Computed values

trigonal Mn₂GdSb₂ [P3̄m1, No. 164], at 6 gigapascals
functional: DFT (PBE)
density of states at the Fermi level: 0.657 states/eV per atom
spin polarisation near the Fermi level: -20.47 %
largest spin moment on one atom: 6.790 μB

monoclinic Fe₃Se₄ [C2/m, No. 12]
functional: DFT (PBEsol)
density of states at the Fermi level: 0.918 states/eV per atom
spin polarisation near the Fermi level: -22.68 %
largest spin moment on one atom: 1.142 μB
lab value: ordered moment = 2.27 μB (monoclinic, pseudo NiAs type, powder, for Fe, 4.2 K, Fe(2) site, 4(i), neutron diffraction)

CdGeS2 [I4/mcm], +3.6% biaxial strain in the (001) plane
functional: DFT-LDA
density of states at the Fermi level: 0.353 states/eV per atom

BaMnPbSb [Imm2]
functional: DFT (PBE)
density of states at the Fermi level: 0.668 states/eV per atom
spin polarisation near the Fermi level: 0.78 %
largest spin moment on one atom: 3.792 μB

TiTa [Cmmm], +1% biaxial strain in the (010) plane
functional: DFT (PBE)
density of states at the Fermi level: 1.861 states/eV per atom
mean Fermi velocity: 3.385 10⁵ m/s
energy relative to the unstrained cell: 1.935 meV/atom
mean in-plane stress, positive in tension: 1.798 GPa

1T-PtSe2 [P-3m1]
functional: DFT (PBE)
density of states at the Fermi level: 0.255 states/eV per atom

orthorhombic NiPtSi₂ [Pmc2₁, No. 26], uniaxial [010] strain of +2%
functional: r2SCAN+rVV10
density of states at the Fermi level: 0.263 states/eV per atom

trigonal Sn₂Si₃Ge₄C [P3m1, No. 156], at 8 gigapascals
functional: DFT (PBE)
remark: doubtful: the k-mesh, or the interpolation on it, may be too coarse
density of states at the Fermi level: 0.262 states/eV per atom

GaAs [P63/mmc], at 4 GPa
functional: DFT (PBEsol)
density of states at the Fermi level: 0.389 states/eV per atom

tetragonal Co₄Fe₄CN [P4/mmm, No. 123]
functional: r2SCAN meta-GGA
density of states at the Fermi level: 0.701 states/eV per atom
spin polarisation near the Fermi level: -71.64 %
largest spin moment on one atom: 2.384 μB

cubic Al [Im3̄m, No. 229]
functional: SCAN
density of states at the Fermi level: 0.409 states/eV per atom
mean Fermi velocity: 16.70 10⁵ m/s
energy relative to the fcc structure: 78.53 meV/atom

orthorhombic MoTi [Cmmm, No. 65], at 8 gigapascals
functional: rVV10
density of states at the Fermi level: 1.128 states/eV per atom
mean Fermi velocity: 4.618 10⁵ m/s

Ag [Fm-3m]
functional: DFT (PBEsol)
density of states at the Fermi level: 0.264 states/eV per atom
mean Fermi velocity: 14.22 10⁵ m/s
shear modulus (Hill average): 35.03 GPa
Young's modulus (Hill average): 95.71 GPa
elastic constant C11: 143.9 GPa
elastic constant C12: 106.7 GPa
lab value: shear modulus = 28 GPa (fcc), Young's modulus = 76 GPa (fcc, annealed), C11 = 119 GPa (single crystal), C12 = 91.5 GPa (single crystal, 293 K, ultrasonic)

cubic RuSi₂ [Fm3̄m, No. 225], at the lattice parameters of CoSi₂
functional: DFT (PBEsol)
density of states at the Fermi level: 0.652 states/eV per atom
mean Fermi velocity: 6.093 10⁵ m/s
elastic constant C11: 343.5 GPa
elastic constant C12: 382.1 GPa
elastic constant C44: -36.91 GPa

RePdAgIn [F-43m]
functional: revPBE
density of states at the Fermi level: 0.439 states/eV per atom
mean Fermi velocity: 5.439 10⁵ m/s
spin polarisation near the Fermi level: 22.17 %
largest spin moment on one atom: 2.186 μB

Ag2Sb2S3Te3 [Cm], on the lattice of Ag2P2S3Te3
functional: DFT (PBEsol)
density of states at the Fermi level: 0.444 states/eV per atom

trigonal Al₂YSi₂ [P3̄m1, No. 164]
functional: r2SCAN meta-GGA
density of states at the Fermi level: 0.307 states/eV per atom

Zr4Al2CO [P-3m1], on the lattice of Ti4Al2CO
functional: DFT (PBEsol)
density of states at the Fermi level: 0.536 states/eV per atom

fcc Ru
functional: DFT (PBEsol)
density of states at the Fermi level: 1.067 states/eV per atom
mean Fermi velocity: 6.817 10⁵ m/s

tetragonal TaGeSi [I4mm, No. 107]
functional: DFT (PBEsol)
density of states at the Fermi level: 0.282 states/eV per atom
mean Fermi velocity: 7.761 10⁵ m/s

cubic Ta [Im3̄m, No. 229]
functional: revTPSS
density of states at the Fermi level: 1.257 states/eV per atom
mean Fermi velocity: 6.338 10⁵ m/s

CoTe [P63/mmc]
functional: DFT (PBE)
density of states at the Fermi level: 0.804 states/eV per atom
mean Fermi velocity: 3.614 10⁵ m/s

tetragonal NiCoFe [I4mm, No. 107]
functional: DFT (PBEsol)
density of states at the Fermi level: 1.254 states/eV per atom
mean Fermi velocity: 2.442 10⁵ m/s
spin polarisation near the Fermi level: -72.39 %
largest spin moment on one atom: 2.618 μB

orthorhombic RuVO₄ [Cmmm, No. 65], uniaxial [001] strain of +2.4%
functional: r2SCAN meta-GGA
density of states at the Fermi level: 0.684 states/eV per atom

tetragonal GeBiGaSe₄ [I4̄m2, No. 119]
functional: DFT-LDA
density of states at the Fermi level: 0.355 states/eV per atom

PtNiSi [F-43m]
functional: vdW-DF-cx
density of states at the Fermi level: 0.585 states/eV per atom
mean Fermi velocity: 6.814 10⁵ m/s

orthorhombic NbRb₂PAs [Immm, No. 71]
functional: DFT (PBEsol)
density of states at the Fermi level: 1.907 states/eV per atom

tetragonal VN [P4/nmm, No. 129], at 2 gigapascals
functional: DFT (PBE)
density of states at the Fermi level: 0.778 states/eV per atom
mean Fermi velocity: 4.479 10⁵ m/s

B1 ZrN
functional: DFT (PBE)
density of states at the Fermi level: 0.329 states/eV per atom
mean Fermi velocity: 10.37 10⁵ m/s

Heusler InNi₂Mg, biaxial ε_∥ = -0.75%, (001) plane
functional: optB88-vdW
density of states at the Fermi level: 0.587 states/eV per atom
mean Fermi velocity: 6.003 10⁵ m/s
energy relative to the unstrained cell: 0.450 meV/atom
mean in-plane stress, positive in tension: -0.650 GPa

hexagonal CoTe₂ [P6₃/mmc, No. 194]
functional: rev-vdW-DF2
density of states at the Fermi level: 0.687 states/eV per atom

hexagonal GaInSe₃ [P6₃/mmc, No. 194], at the lattice parameters of InGaS₃
functional: DFT (PBE)
density of states at the Fermi level: 0.024 states/eV per atom